Calculated properties

When the point defect F_O in PbTi2O6 [C2/m] (Wyckoff 4i, at 0.35 0 0.89 in direct coordinates) is calculated with HSE, the E(+/0) - E_VBM is 2.22 eV and the E_CBM - E(+/0) is 0.00 eV.